Calculated properties

Calculations on the reaction C3H9Si* + H2O → C3H10Si + OH* at a full inhibitor layer of chlorotrimethylsilane (bound by SiMe3Cl → SiC3H9* + Cl*; 2.0 per nm²) on bare W(110) surface (1.48 nm² supercell, gas pressure 10 Pa) with transition-state theory on rev-vdW-DF2//r2SCAN+rVV10 (remark: r2SCAN+rVV10 missed its lab check on layers' densities and losses; includes a rearrangement of the surface; the products lie above the transition state) yield a Arrhenius activation energy of the reaction from the adsorbed state (250 °C) of 0.22 eV and a log10 of the rate constant of the reaction from the adsorbed state in s⁻¹ (250 °C) of 10.5. Calculations on the reaction MoCl5 → MoCl4* + Cl* at a full inhibitor layer of butanethiol (bound by BuSH → C4H9S* + ½ H2; 5.6 per nm²) on pristine TiN(100) (1.78 nm² supercell, gas pressure 10 Pa) with transition-state theory on r2SCAN+rVV10 (remark: not checked against measurements; from a constrained structure, not a true saddle; other bonds change too; the adsorbed precursor is ionized, so this holds only at about one per cell; the inhibitors move aside, over an unknown barrier; the reference layer relaxed to a lower form; the top may be a constrained point on the way into the layer; with estimated vibrations) yield a Arrhenius activation energy of the reaction from the adsorbed state (400 °C) of 2.62 eV, a log10 of the prefactor of the reaction from the adsorbed state in s⁻¹ (400 °C) of 12.2, a log10 of the rate constant of the reaction from the adsorbed state in s⁻¹ (400 °C) of -7.5 and a log10 of the forward rate per site in s⁻¹, ignoring the reverse reaction (400 °C) of -13.7. With transition-state theory on rev-vdW-DF2//r2SCAN+rVV10, we obtain for the reaction Zr(NMe2)4 → C8H23N4Zr* + H* (by C-H scission; Zr(NMe2)4 = tetrakis(dimethylamido)zirconium) on bare Cu(111) surface (0.88 nm² supercell, gas pressure 10 Pa) (remark: this method missed its lab check on sticking probabilities; crowded by its periodic images; with estimated vibrations) a Arrhenius activation energy of the reaction from the adsorbed state (250 °C) of 0.61 eV, a log10 of the rate constant of the reaction from the adsorbed state in s⁻¹ (250 °C) of 8.3, a log10 of the reverse rate constant in s⁻¹ (250 °C) of 11.6 and a log10 of the reaction probability per collision (250 °C) of -1.1. With transition-state theory on optB88-vdW//r2SCAN+rVV10, we obtain for the reaction N-H* + Hf(NMe2)4 → N-Hf(NMe2)3* + HNMe2 (Hf(NMe2)4 = tetrakis(dimethylamido)hafnium) at a full inhibitor layer of trichloro(propyl)silane (bound by Si(nPr)Cl3 + H* → SiC3H7Cl2* + HCl; 2.6 per nm²), less one molecule per cell, on amorphous Si3N4 with 4.3 NH2 and 4.3 NH per nm² (1.16 nm² cell, gas at 10 Pa) (remark: not checked against measurements; its edge-sharing tetrahedra may be unusually reactive; one patch of a glass that a learned potential made; the slab has a lower form; with estimated vibrations) a Arrhenius activation energy of the reaction from the adsorbed state (250 °C) of 1.20 eV, a log10 of the rate constant of the reaction from the adsorbed state in s⁻¹ (250 °C) of -3.1, a log10 of the reverse rate constant in s⁻¹ (250 °C) of 10.3 and a log10 of the reaction probability per collision (250 °C) of -15.0. Calculations on the reaction O-H* + Hf(OtBu)4 → O-Hf(OtBu)3* + tBuOH (Hf(OtBu)4 = tetrakis(tert-butoxo)hafnium) at a full inhibitor layer of butanethiol (bound by BuSH + OH* → C4H9S* + H2O; 3.3 per nm²), less one molecule per cell, on amorphous HfO2 surface bearing 6.7 OH groups per nm² (1.19 nm² supercell, gas pressure 10 Pa) with transition-state theory on optB88-vdW//r2SCAN+rVV10 (remark: not checked against measurements; an unconfirmed saddle; crowded by its periodic images; one patch of a glass that a learned potential made; with estimated vibrations) yield a Arrhenius activation energy of the reaction from the adsorbed state (250 °C) of 0.32 eV and a log10 of the rate constant of the reaction from the adsorbed state in s⁻¹ (250 °C) of 7.3. With transition-state theory on r2SCAN+rVV10, we obtain for the reaction Ru(chd)(CO)3 → Ru(CO)3* + chd* (Ru(chd)(CO)3 = tricarbonyl(1,3-cyclohexadiene)ruthenium) on bare Mo(110) (1.12 nm² cell, gas at 10 Pa) (remark: this method missed its lab check on sticking probabilities; from a constrained structure, not a true saddle; with estimated vibrations) a Arrhenius activation energy of the reaction from the adsorbed state (250 °C) of 0.94 eV, a log10 of the prefactor of the reaction from the adsorbed state in s⁻¹ (250 °C) of 13.1, a log10 of the rate constant of the reaction from the adsorbed state in s⁻¹ (250 °C) of 4.0, a log10 of the reverse rate constant in s⁻¹ (250 °C) of -1.9 and a log10 of the reaction probability per collision (250 °C) of 0.0. With transition-state theory on r2SCAN+rVV10, we obtain for the reaction [C4H7O]* + Hf(MeCp)2Me(OMe) → Me* + [C4H7O]Hf(MeCp)2(OMe)* (Hf(MeCp)2Me(OMe) = methoxo(methyl)bis(methylcyclopentadienyl)hafnium) at a full inhibitor layer of butanal (bound by butanal → C4H7O* + ½ H2; 3.8 per nm²), less one molecule per cell, on bare Ru(0001) surface (1.57 nm² supercell, gas pressure 10 Pa) (remark: not checked against measurements; an unconfirmed saddle; with estimated vibrations) a Arrhenius activation energy of the reaction from the adsorbed state (250 °C) of 0.67 eV, a log10 of the prefactor of the reaction from the adsorbed state in s⁻¹ (250 °C) of 10.5, a log10 of the rate constant of the reaction from the adsorbed state in s⁻¹ (250 °C) of 4.1, a log10 of the reverse rate constant in s⁻¹ (250 °C) of 0.5 and a log10 of the forward rate per site in s⁻¹, ignoring the reverse reaction (250 °C) of -0.2. Calculations on the reaction SiCl4 → SiCl3* + Cl* (opening one of the surface's Si-O bonds) on dehydrated surface of amorphous SiO2 bearing strained, exposed Si centers and 1.4 free OH groups per square nanometer (1.45 nm² supercell, gas pressure 10 Pa) with transition-state theory on ωB97M-V//r2SCAN+rVV10 (remark: r2SCAN+rVV10 missed its lab check on sticking probabilities; one patch of a glass that a learned potential made; the slab has a lower form) yield a Arrhenius activation energy of the reaction from the adsorbed state (250 °C) of 0.69 eV, a log10 of the rate constant of the reaction from the adsorbed state in s⁻¹ (250 °C) of 5.1, a log10 of the reverse rate constant in s⁻¹ (250 °C) of -2.1 and a log10 of the forward rate per site in s⁻¹, ignoring the reverse reaction (250 °C) of -1.6. Calculations on the reaction O-H* + butanal → O-(butanal·H)* on Cu2O(100) with 5.6 bridging OH per nm² (a model of copper's native oxide) (1.43 nm² cell, gas at 10 Pa) with transition-state theory on optB88-vdW//r2SCAN+rVV10 (remark: r2SCAN+rVV10 missed its lab check on sticking probabilities) yield a Arrhenius activation energy of the reaction from the adsorbed state (250 °C) of 1.36 eV, a log10 of the rate constant of the reaction from the adsorbed state in s⁻¹ (250 °C) of -1.2, a log10 of the reverse rate constant in s⁻¹ (250 °C) of -0.6 and a log10 of the forward rate per site in s⁻¹, ignoring the reverse reaction (250 °C) of -7.3. With transition-state theory on optB88-vdW//r2SCAN+rVV10, we obtain for the reaction [C4H9O3P]H* + MoCl5 → [C4H9O3P]MoCl4* + HCl at a full inhibitor layer of butylphosphonic acid (bound by BuPO3H2 + H* → PC4H10O3* + H2; 5.1 per nm²), less one molecule per cell, on H-passivated Si(100)-2×1 with each dimer atom bonded to one H (1.18 nm² supercell, gas pressure 10 Pa) (remark: not checked against measurements; from a constrained structure, not a true saddle; the true top may be higher; with estimated vibrations) a Arrhenius activation energy of the reaction from the adsorbed state (400 °C) of 0.75 eV, a log10 of the rate constant of the reaction from the adsorbed state in s⁻¹ (400 °C) of 7.1 and a log10 of the reaction probability per collision (400 °C) of -4.0. With transition-state theory on HSE06-D3(BJ)//r2SCAN+rVV10, we obtain for the reaction O-H* + Mo(NMe2)4 → O-Mo(NMe2)3* + HNMe2 (Mo(NMe2)4 = tetrakis(dimethylamido)molybdenum) on amorphous TiO2 with 4.1 OH per nm² (1.46 nm² cell, gas at 10 Pa) (remark: r2SCAN+rVV10 missed its lab check on sticking probabilities; a lower path may exist; an electron probably moves on adsorption; one patch of a glass that a learned potential made) a Arrhenius activation energy of the reaction from the adsorbed state (250 °C) of 0.88 eV and a log10 of the rate constant of the reaction from the adsorbed state in s⁻¹ (250 °C) of 3.8. Calculations on the reaction O-H* + MoO2Cl2 → O-MoO2Cl* + HCl at a full inhibitor layer of aniline (bound by aniline + OH* → C6H6N* + H2O; 4.5 per nm²), less one molecule per cell, on amorphous Al2O3 surface bearing 7.2 OH groups per nm² (1.11 nm² supercell, gas pressure 10 Pa) with transition-state theory on optB88-vdW//r2SCAN+rVV10 (remark: not checked against measurements; from a constrained structure, not a true saddle; one patch of a glass that a learned potential made; the slab has a lower form; with estimated vibrations) yield a Arrhenius activation energy of the reaction from the adsorbed state (400 °C) of 0.62 eV, a log10 of the rate constant of the reaction from the adsorbed state in s⁻¹ (400 °C) of 8.5 and a log10 of the reaction probability per collision (400 °C) of -4.6.